Simulation summary

PBEsol+DMFT run on LiPtNiGa (F-43m, cubic) finished: largest local d moment surviving at long times in the paramagnet = 0.111 Bohr magnetons, largest instantaneous d-electron local moment = 0.965 Bohr magnetons, quasiparticle mass enhancement = 1.306
PBEsol+DMFT run on WVO4 (I41md), +1.5% uniaxial strain along [100] finished: largest local d moment surviving at long times in the paramagnet = 0.638 Bohr magnetons, largest instantaneous d-electron local moment = 1.667 Bohr magnetons, quasiparticle mass enhancement = 1.514
PBEsol+DMFT run on rutile VO2 (P42/mnm) finished: largest local d moment surviving at long times in the paramagnet = 0.647 Bohr magnetons, largest instantaneous d-electron local moment = 1.573 Bohr magnetons, quasiparticle mass enhancement = 2.009
PBEsol+DMFT run on FeAu2In (Pmmm, orthorhombic), under uniaxial strain of -1.5% in the [100] direction finished: largest local d moment surviving at long times in the paramagnet = 2.408 Bohr magnetons, largest instantaneous d-electron local moment = 2.620 Bohr magnetons
PBEsol+DMFT run on CrPd2Ag (P4/mmm), at 8 GPa finished: largest local d moment surviving at long times in the paramagnet = 4.199 Bohr magnetons, largest instantaneous d-electron local moment = 4.307 Bohr magnetons
PBEsol+DMFT run on Ti6ZnSn (P4/mmm, tetragonal), (001)-plane biaxial strain: +0.75% finished: largest local d moment surviving at long times in the paramagnet = 0.290 Bohr magnetons, largest instantaneous d-electron local moment = 1.713 Bohr magnetons, quasiparticle mass enhancement = 1.305
PBEsol+DMFT run on FeZr2Ga2 (P4/mbm) finished: largest local d moment surviving at long times in the paramagnet = 1.487 Bohr magnetons, largest instantaneous d-electron local moment = 2.243 Bohr magnetons, quasiparticle mass enhancement = 2.611
PBEsol+DMFT run on NaCrSe2 (P-3m1, trigonal) finished: largest local d moment surviving at long times in the paramagnet = 3.197 Bohr magnetons, largest instantaneous d-electron local moment = 3.396 Bohr magnetons
PBEsol+DMFT run on MoCo3 (P-6m2, hexagonal) finished: largest local d moment surviving at long times in the paramagnet = 0.753 Bohr magnetons, largest instantaneous d-electron local moment = 1.743 Bohr magnetons, quasiparticle mass enhancement = 1.911
PBEsol+DMFT run on SrFeSb2O6 (R3, rhombohedral) finished: largest local d moment surviving at long times in the paramagnet = 3.834 Bohr magnetons, largest instantaneous d-electron local moment = 3.859 Bohr magnetons
PBEsol+DMFT run on MnRh2WO8 (Cmmm, orthorhombic), (100) plane strained biaxially by -3.6%, remaining dimensions unchanged finished: largest local d moment surviving at long times in the paramagnet = 2.925 Bohr magnetons, largest instantaneous d-electron local moment = 3.111 Bohr magnetons
PBEsol+DMFT run on MnCu2B4 (Immm, orthorhombic) finished: largest local d moment surviving at long times in the paramagnet = 1.585 Bohr magnetons, largest instantaneous d-electron local moment = 2.353 Bohr magnetons
PBEsol+DMFT run on FeCo4Cu3 (Pmmm, orthorhombic), (100)-plane biaxial strain: +3% finished: largest local d moment surviving at long times in the paramagnet = 2.267 Bohr magnetons, largest instantaneous d-electron local moment = 2.594 Bohr magnetons
PBEsol+DMFT run on MoGeO2 (P3m1, trigonal) finished: largest local d moment surviving at long times in the paramagnet = 0.147 Bohr magnetons, largest instantaneous d-electron local moment = 1.641 Bohr magnetons, quasiparticle mass enhancement = 1.128
PBEsol+DMFT run on CrB (Cmcm), +4.5% shear strain between [001] and [010] finished: largest local d moment surviving at long times in the paramagnet = 0.211 Bohr magnetons, largest instantaneous d-electron local moment = 1.869 Bohr magnetons, quasiparticle mass enhancement = 1.258
PBEsol+DMFT run on Mo4MnGaSe8 (F-43m, cubic), (111)-plane biaxial strain: -2% finished: largest local d moment surviving at long times in the paramagnet = 3.222 Bohr magnetons, largest instantaneous d-electron local moment = 3.396 Bohr magnetons
PBEsol+DMFT run on Y8Ni (P-62m, hexagonal) finished: largest local d moment surviving at long times in the paramagnet = 0.021 Bohr magnetons, largest instantaneous d-electron local moment = 1.004 Bohr magnetons, quasiparticle mass enhancement = 1.008
PBEsol+DMFT run on MoMnFeGa (F-43m, cubic) finished: largest local d moment surviving at long times in the paramagnet = 0.148 Bohr magnetons, largest instantaneous d-electron local moment = 1.914 Bohr magnetons, quasiparticle mass enhancement = 1.323
PBEsol+DMFT run on RhIn2 (Fm-3m) finished: largest local d moment surviving at long times in the paramagnet = 0.045 Bohr magnetons, largest instantaneous d-electron local moment = 1.109 Bohr magnetons, quasiparticle mass enhancement = 1.057
PBEsol+DMFT run on Mn3Fe4 (I4/mmm, tetragonal) finished: largest local d moment surviving at long times in the paramagnet = 1.683 Bohr magnetons, largest instantaneous d-electron local moment = 2.551 Bohr magnetons
PBEsol+DMFT run on Ti6PtIn (Pm-3, cubic) finished: largest local d moment surviving at long times in the paramagnet = 0.224 Bohr magnetons, largest instantaneous d-electron local moment = 1.660 Bohr magnetons, quasiparticle mass enhancement = 1.235
PBEsol+DMFT run on CrIn12 (Im-3) (remark: not the ground state) finished: largest local d moment surviving at long times in the paramagnet = 4.106 Bohr magnetons, largest instantaneous d-electron local moment = 4.232 Bohr magnetons
PBEsol+DMFT run on Cr5Ge3C (P63/mcm, hexagonal), under uniaxial strain of -1.2% in the [0001] direction finished: largest local d moment surviving at long times in the paramagnet = 0.588 Bohr magnetons, largest instantaneous d-electron local moment = 2.016 Bohr magnetons, quasiparticle mass enhancement = 1.555
PBEsol+DMFT run on CaYCo2Al (Imm2) finished: largest local d moment surviving at long times in the paramagnet = 0.244 Bohr magnetons, largest instantaneous d-electron local moment = 1.417 Bohr magnetons, quasiparticle mass enhancement = 1.375
PBEsol+DMFT run on TaCo2Al (Fm-3m) finished: largest local d moment surviving at long times in the paramagnet = 0.474 Bohr magnetons, largest instantaneous d-electron local moment = 1.448 Bohr magnetons, quasiparticle mass enhancement = 1.845
PBEsol+DMFT run on FePt3 (I4/mmm, tetragonal), (001)-plane biaxial strain: -0.75% finished: largest local d moment surviving at long times in the paramagnet = 2.725 Bohr magnetons, largest instantaneous d-electron local moment = 2.913 Bohr magnetons
PBEsol+DMFT run on WIr2Co (P4/mmm, tetragonal) finished: largest local d moment surviving at long times in the paramagnet = 0.249 Bohr magnetons, largest instantaneous d-electron local moment = 1.482 Bohr magnetons, quasiparticle mass enhancement = 1.220
PBEsol+DMFT run on Co3Ni (P-6m2, hexagonal), at 8 gigapascals finished: largest local d moment surviving at long times in the paramagnet = 0.686 Bohr magnetons, largest instantaneous d-electron local moment = 1.581 Bohr magnetons, quasiparticle mass enhancement = 1.988
PBEsol+DMFT run on ZrCo2Al (Fm-3m, cubic) finished: largest local d moment surviving at long times in the paramagnet = 0.379 Bohr magnetons, largest instantaneous d-electron local moment = 1.431 Bohr magnetons, quasiparticle mass enhancement = 1.723
PBEsol+DMFT run on La2Ni4Sb2CN (C2/m, monoclinic), under uniaxial strain of -1.5% in the [010] direction finished: largest local d moment surviving at long times in the paramagnet = 0.109 Bohr magnetons, largest instantaneous d-electron local moment = 1.038 Bohr magnetons, quasiparticle mass enhancement = 1.294
PBEsol+DMFT run on NiNb2S4Se2 (C2/m, monoclinic), shear strain of +2.4% between the [001] and [010] directions finished: largest local d moment surviving at long times in the paramagnet = 0.061 Bohr magnetons, largest instantaneous d-electron local moment = 1.655 Bohr magnetons, quasiparticle mass enhancement = 1.092
PBEsol+DMFT run on NiPt3 (P4/mmm, tetragonal) (remark: not the ground state) finished: largest local d moment surviving at long times in the paramagnet = 0.327 Bohr magnetons, largest instantaneous d-electron local moment = 1.061 Bohr magnetons, quasiparticle mass enhancement = 1.297